With HISS, we obtain for a Nb substitutional on Ga (Nb_Ga) in CuAu-I ordered GaInAs₂ (space group P-4m2) (spin-polarized, total moment 1 μB at charge state +1 and 2 μB at charge state 0) (remark: such values missed their lab check) a vertical emission energy if radiative (electron capture at charge +1) of 0.45 eV, a vertical photoionization energy (electron release from charge 0) of 0.74 eV, a vertical emission energy if radiative (hole capture at charge 0) of 0.21 eV and a vertical photoionization energy (hole release from charge +1) of 0.49 eV.
Calculations on an Ir substitutional on Hf (Ir_Hf) in monoclinic HfO₂ (overall spin moment 1 μB when the defect charge is -4, 0 μB when it is -5, metastable arrangement when it is -4) with HISS (remark: it has rearranged away from the named sites; one charge is never the lowest (negative U); an unsure charge correction; such values missed their lab check) yield a vertical emission energy if radiative (electron capture at charge -4) of 0.16 eV and a vertical photoionization energy (electron release from charge -5) of 2.46 eV.
Calculations on a vacant O site (Vac_O) in sinoite (Si₂N₂O) (spin-polarized, total moment 0 μB at charge state +2 and 1 μB at charge state +1) with hybrid DFT (HSE06) (remark: one charge is never the lowest (negative U); such energies were too low in their lab check) yield a vertical emission energy if radiative (electron capture at charge +2) of 2.62 eV and a vertical photoionization energy (hole release from charge +2) of 3.98 eV.
Calculations on a substitutional W impurity (W_Si) in Si (spin-polarized, total moment 2 μB at charge state 0 and 1 μB at charge state -1) with DFT (r2SCAN) (remark: one charge would lose its carrier to a band; such energies were too low in their lab check) yield a vertical emission energy if radiative (hole capture at charge -1) of 0.77 eV.
With DD-r²SCAN, we obtain for a Mn substitutional on Hf (Mn_Hf) in hafnium zirconium oxide HfZrO₄ (space group Pc) (spin-polarized, total moment 2 μB at charge state +1 and 3 μB at charge state 0) (remark: the spin is unsure; may be a broken-symmetry spin state; the host also self-traps holes; such values missed their lab check) a vertical emission energy if radiative (hole capture at charge 0) of 0.11 eV and a vertical photoionization energy (hole release from charge +1) of 2.50 eV.
Calculations on a vacant N site neighboring a vacant Si site (Vac_N–Vac_Si) in beta-Si₃N₄ (3-fold Si-coordinated N site, mean distance 1.73 Å, total magnetic moment 2 μB for q = +1 and 1 μB for q = 0) with DD-r²SCAN (remark: such values missed their lab check) yield a vertical emission energy if radiative (electron capture at charge +1) of 4.36 eV, a vertical photoionization energy (electron release from charge 0) of 6.23 eV, a vertical emission energy if radiative (hole capture at charge 0) of 0.73 eV and a vertical photoionization energy (hole release from charge +1) of 2.59 eV.
With DD-r²SCAN, we obtain for a Mg substitutional on Si (Mg_Si) in 4H-SiC (space group P6₃mc) (Si(k) site, total magnetization 2 μ_B (q = 0) and 1 μ_B (q = -1)) (remark: such values missed their lab check) a vertical emission energy if radiative (electron capture at charge 0) of 2.33 eV, a vertical photoionization energy (electron release from charge -1) of 2.99 eV, a vertical emission energy if radiative (hole capture at charge -1) of 0.51 eV and a vertical photoionization energy (hole release from charge 0) of 1.18 eV.
With HISS, we obtain for the vacancy neighboring a F interstitial defect (Vac_Ge–Fᵢ) in Ge (spin-polarized, total moment 2 μB at charge state -1 and 1 μB at charge state -2) (remark: the spin is unsure; such values missed their lab check) a vertical emission energy if radiative (electron capture at charge -1) of 0.13 eV, a vertical photoionization energy (electron release from charge -2) of 0.44 eV, a vertical emission energy if radiative (hole capture at charge -2) of 0.63 eV and a vertical photoionization energy (hole release from charge -1) of 0.93 eV.
Calculations on a Fe interstitial defect (Feᵢ) in alpha-quartz SiO₂ (spin-polarized, total moment 4 μB at charge state 0 and 3 μB at charge state -1) with DD-r²SCAN (remark: such values missed their lab check) yield a vertical emission energy if radiative (electron capture at charge 0) of 0.56 eV, a vertical photoionization energy (electron release from charge -1) of 3.14 eV, a vertical emission energy if radiative (hole capture at charge -1) of 7.44 eV and a vertical photoionization energy (hole release from charge 0) of 10.02 eV.
With HISS, we obtain for a Ni substitutional on Si (Ni_Si) in zinc-blende SiGe (alloy with ordered site occupancy, spin-only moment 1 μ_B at charge state -1, 2 μ_B at charge state -2) (remark: the spin is unsure; such values missed their lab check) a vertical emission energy if radiative (electron capture at charge -1) of 0.49 eV, a vertical photoionization energy (electron release from charge -2) of 0.72 eV, a vertical emission energy if radiative (hole capture at charge -2) of 0.63 eV and a vertical photoionization energy (hole release from charge -1) of 0.86 eV.
With DD-r²SCAN, we obtain for a W interstitial defect (Wᵢ) in gallium nitride GaN (overall spin moment 0 μB when the defect charge is +6, 1 μB when it is +5, metastable arrangement when it is +5) (remark: the same atoms are lower as another defect; an unsure charge correction; such values missed their lab check) a vertical emission energy if radiative (electron capture at charge +6) of 2.47 eV and a vertical photoionization energy (hole release from charge +6) of 1.22 eV.
With DD-r²SCAN, we obtain for Os on Zr's site in monoclinic ZrO2 (space group P21/c) (net spin 3 μB at charge +1 and 2 μB at charge 0) (remark: such values missed their lab check) a vertical emission energy if radiative (electron capture at charge +1) of 2.01 eV and a vertical photoionization energy (electron release from charge 0) of 3.75 eV.